Calculated properties

Ni3Sn-type MoRh$_3$ / DFT (r2SCAN) / density 12.00 g/cm³ / energy above competing phases -45 meV/atom / cohesive energy 5.73 eV/atom / states at Fermi level 0.83 per eV per atom